First-principles data

* ferroelectric orthorhombic HfO2: GW (G₀W₀@r2SCAN) calculated smallest direct gap 6.79 eV, renormalisation factor Z at the valence-band maximum 0.78, quasiparticle weight at the conduction band minimum 0.83, calculated energy gap including spin-orbit interaction 6.47 eV, calculated direct band gap with SOC 6.76 eV [experiment: HfO2 (phase not stated): smallest direct gap 5.9 eV, band gap 5.5 eV (approximate)]
* (NH4)2Ni(H2P2O7)2·2H2O (space group #2): r2SCAN+U+rVV10 calculated smallest direct gap 5.06 eV
* Li3Mg5GeBi3 (space group #160): hybrid DFT (HSE06) calculated smallest direct gap 1.12 eV, calculated energy gap including spin-orbit interaction 0.44 eV, calculated direct band gap with SOC 0.56 eV
* Gd2CdS4 (space group #227): hybrid DFT (HSE06) calculated smallest direct gap 2.00 eV
* Sr3LaFe2O8 (space group Amm2): hybrid DFT (HSE06) calculated smallest direct gap 1.15 eV
* Bi2MnInO6 (space group #1): hybrid DFT (HSE06) calculated smallest direct gap 2.69 eV, calculated energy gap including spin-orbit interaction 2.50 eV
* C15H12N6O3Zn (space group P-1): hybrid DFT (HSE06) calculated smallest direct gap 3.80 eV, calculated energy gap including spin-orbit interaction 3.76 eV
* BaMo6Te3S3 (space group #174): hybrid DFT (HSE06) calculated smallest direct gap 0.16 eV, calculated energy gap including spin-orbit interaction 0.11 eV, calculated direct band gap with SOC 0.16 eV
* YScO2S (space group #11): hybrid DFT (HSE06) calculated smallest direct gap 4.54 eV, calculated energy gap including spin-orbit interaction 3.98 eV
* Li2TaNbSe4 (space group #187): DFT (r2SCAN) calculated smallest direct gap 1.23 eV, calculated energy gap including spin-orbit interaction 0.70 eV
* C5H8O7P2S2 (space group C2/c): hybrid DFT (HSE06) calculated smallest direct gap 4.27 eV, calculated energy gap including spin-orbit interaction 4.21 eV
* C24H24N10O2Pd (space group #2): r2SCAN+rVV10 calculated smallest direct gap 1.98 eV
* SrCrF6 (space group #225): hybrid DFT (HSE06) calculated smallest direct gap 3.36 eV
* RbAgPaTe3 (space group P21/m): hybrid DFT (HSE06) calculated smallest direct gap 1.45 eV
* Er(OH)2Cl (space group P21/m): hybrid DFT (HSE06) (remark: 4f levels left out) calculated smallest direct gap 6.25 eV
* Na3CeEr2S6 (space group #12): hybrid DFT (HSE06) (remark: 4f levels left out) calculated smallest direct gap 2.96 eV